Calculated properties

Calculations on thermal ALD of HfSi on Si-terminated HfSi(210) (axes b < c < a) from Hf(CH3)2Cp2, then SiH3Cl (doses: 10 Pa for 2 s then 100 Pa for 10 s, with 5 s purges) with a mean-field microkinetic model on optB88-vdW//rev-vdW-DF2 (worse than guessing on published processes) (remark: this model missed its lab check; the model has no sink for the precursor's carbon, so any that stays limits growth; no growth of HfSi, with solid SiC favoured; that may be false, as this functional puts deposition too far uphill) yield a net growth per cycle (GPC) of Hf at 400 °C of 0.00 atoms/nm² and a net growth per cycle (GPC) of Si at 400 °C of 0.00 atoms/nm².